With r2SCAN meta-GGA, we obtain for CuCrSe2 (R3m) a copper electric field gradient (Vzz) of -3.40 ×10²¹ V/m², an electric field gradient asymmetry η at the copper nucleus of 0.00, a modulus of the copper nuclear quadrupole coupling e²Qq/h of 18.1 MHz, a highest-frequency Cu NQR line of 9.05 MHz, a chromium electric field gradient (Vzz) of -0.024 ×10²¹ V/m² and an electric field gradient asymmetry η at the chromium nucleus of 0.00.
With r²SCAN+rVV10, we obtain for orthorhombic C7H4EuO5P (Pna21) a phosphorus electric field gradient (Vzz) of 2.08 ×10²¹ V/m² and an electric field gradient asymmetry η at the phosphorus nucleus of 0.73.
With r2SCAN meta-GGA, we obtain for Li2NpSnSe4 (P2/m) a tin electric field gradient (Vzz) of 1.77 ×10²¹ V/m² and an electric field gradient asymmetry η at the tin nucleus of 0.44.
With r²SCAN+rVV10, we obtain for monoclinic C14H14AgN5O2 (P2/c) a silver electric field gradient (Vzz) of 18.1 ×10²¹ V/m², an electric field gradient asymmetry η at the silver nucleus of 0.82, an oxygen electric field gradient (Vzz) of -18.3 ×10²¹ V/m², an electric field gradient asymmetry η at the oxygen nucleus of 0.61, a modulus of the oxygen nuclear quadrupole coupling e²Qq/h of 11.3 MHz and a highest-frequency O NQR line of 3.20 MHz.
Calculations on monoclinic thallium cobalt gallium fluoride (TlCoGaF6) (C2) with r²SCAN+U yield a thallium electric field gradient (Vzz) of -7.10 ×10²¹ V/m², an electric field gradient asymmetry η at the thallium nucleus of 0.02, a cobalt electric field gradient (Vzz) of 9.12 ×10²¹ V/m², an electric field gradient asymmetry η at the cobalt nucleus of 0.15, a modulus of the cobalt nuclear quadrupole coupling e²Qq/h of 92.6 MHz and a highest-frequency Co NQR line of 19.8 MHz.
With r2SCAN meta-GGA, we obtain for orthorhombic intermetallic Sc3Zr2In (Pmc21) an indium electric field gradient (Vzz) of 12.2 ×10²¹ V/m², an electric field gradient asymmetry η at the indium nucleus of 0.33, a modulus of the indium nuclear quadrupole coupling e²Qq/h of 227 MHz and a highest-frequency In NQR line of 37.5 MHz.
With r2SCAN meta-GGA, we obtain for tetragonal LaOS (I4/mmm) a lanthanum electric field gradient (Vzz) of 11.5 ×10²¹ V/m², an electric field gradient asymmetry η at the lanthanum nucleus of 0.00, a modulus of the lanthanum nuclear quadrupole coupling e²Qq/h of 57.1 MHz, a highest-frequency La NQR line of 12.2 MHz, an oxygen electric field gradient (Vzz) of 0.98 ×10²¹ V/m² and an electric field gradient asymmetry η at the oxygen nucleus of 0.00.
Calculations on Zr3Mn (Cmcm) with r2SCAN meta-GGA yield a manganese electric field gradient (Vzz) of 4.98 ×10²¹ V/m², an electric field gradient asymmetry η at the manganese nucleus of 0.09, a modulus of the manganese nuclear quadrupole coupling e²Qq/h of 39.8 MHz and a highest-frequency Mn NQR line of 11.9 MHz.
Calculations on rhombohedral intermetallic La2Ag12Al5 (R-3m) with r2SCAN meta-GGA yield a lanthanum electric field gradient (Vzz) of 3.25 ×10²¹ V/m², an electric field gradient asymmetry η at the lanthanum nucleus of 0.00, a modulus of the lanthanum nuclear quadrupole coupling e²Qq/h of 16.2 MHz and a highest-frequency La NQR line of 3.47 MHz.
With r²SCAN+rVV10, we obtain for monoclinic C8H7ClN2 (C2/c) a chlorine electric field gradient (Vzz) of 34.5 ×10²¹ V/m², an electric field gradient asymmetry η at the chlorine nucleus of 0.09, a modulus of the chlorine nuclear quadrupole coupling e²Qq/h of 68.2 MHz and a highest-frequency Cl NQR line of 34.1 MHz.
With r²SCAN+rVV10, we obtain for monoclinic Ca4PAt5 (C2/m) a phosphorus electric field gradient (Vzz) of -0.51 ×10²¹ V/m² and an electric field gradient asymmetry η at the phosphorus nucleus of 0.42.
Calculations on orthorhombic rhodium copper boride (Rh2CuB) (Cmcm) with r2SCAN meta-GGA yield a boron electric field gradient (Vzz) of -0.34 ×10²¹ V/m², an electric field gradient asymmetry η at the boron nucleus of 0.30, a modulus of the boron nuclear quadrupole coupling e²Qq/h of 0.330 MHz and a highest-frequency B NQR line of 0.168 MHz.